DFT results

| Formula | Space group | Case | Method | Remark | Result |
|---|---|---|---|---|---|
| beta-Ga2O3 | C2/m | Ge on Ga's site, on the 4i site with 4 O neighbours at a mean 1.85 Å | DD-RSH-CAM | this method missed its lab check | highest stable charge state 1 e; minimum stable charge state 0.00 e |
| indium antimonide-I | - | substitutional hafnium impurity at the indium site (Hf$_{In}$) | r2SCAN+rVV10 with HSE06 band edges | this method missed its lab check | highest stable charge state 1 e; minimum stable charge state 0.00 e |
| zinc telluride | F-43m | substitutional aluminum impurity at the zinc site (Al$_{Zn}$) | HSE06 hybrid DFT | a charge may not be stable; a further charge may be stable; this method missed its lab check | highest stable charge state 1 e; minimum stable charge state -1 e |
| alpha-AlF3 | R-3c | interstitial N | HSE06 hybrid DFT | a lower state may be missing; the guest may have taken a host atom's site; a further charge may be stable; the carriers may be the host's own; a charge may not be stable; this method missed its lab check | highest stable charge state 3 e |